formula; symmetry; case; functional; remark; result
weberite Na2NiCrF7; -; point defect Va_{F}^{0} (next to 1 Cr and 1 Ni), 44-atom cell, from the pure elements; hybrid DFT (HSE06); "not the ground state; doubtful: it includes the strain energy of another functional's geometry"; defect formation enthalpy ΔHf 5.5 eV
FeNi5B6; Amm2, #38; point defect Fe_{Ni}^{0} (site 2 of 3), 36-atom cell; DFT (PBEsol); -; "DOS near EF (about ±0.4 eV) 0.406 states/eV per atom; spin polarization near EF -9.13 %; net spin magnetization integrated over the cell 2.883 μ_B; maximum site-projected spin moment 0.785 μ_B"
Mg3RhPt2; P-3m1, #164; point defect Va_{Rh}^{0}, 48-atom cell, from the pure elements; rev-vdW-DF2; doubtful: it includes the strain energy of another functional's geometry; defect formation enthalpy ΔHf 0.4 eV
WMo3S6Te2; Pm; neutral Mo vacancy (site 3 of 3), 24-atom cell; r2SCAN+rVV10; -; "mean radial displacement of the defect's first coordination shell (positive outward) 0.063 angstrom; greatest distance moved by any host atom 0.762 angstrom"
ScAu; -; film, in (110) orientation,, about 14 Å thick; DFT (PBEsol); -; vacuum work function 3.7 eV
MgZnAl4O8; Amm2, #38; -; v2-sregTM; doubtful; hole conductivity effective mass (directional harmonic mean) 2.010 m0
Ni5Al; Cmmm, #65; point defect Sn_{Al}, 1 in 6; hybrid DFT (HSE06); -; "DOS near EF (about ±0.4 eV) 0.274 states/eV per atom; spin polarization near EF -18.31 %; net spin magnetization integrated over the cell 18.73 μ_B; maximum site-projected spin moment 0.818 μ_B"
ZnO; Pbca, #61; point defect Va_{Zn}^{0}, 32-atom cell, Zn-rich; DFT (r2SCAN); -; defect formation enthalpy ΔHf 5.9 eV
Ag2HgSiOTeSe2; Cm, #8; -; BEEF-vdW; doubtful: the gap is so narrow that the bands may be inverted; electron effective mass 0.13 m0
NbV5C4; P4/m, #83; -; RPA@r2SCAN; -; energy of mixing ΔE_mix (reference states: Nb3C2 and V3C2, both in space group P4/mbm) 93.73 meV atom⁻¹
alpha-ZrI2; P21/m; sheet, 2 layers; r2SCAN+D3(BJ); -; E_vac − E_CBM 3.8 eV
ZnInGeAs3; Cm; (010) surface, 8.2 Å film; hybrid DFT (HSE06); -; computed lowest direct band-gap energy E_dir 1.053 eV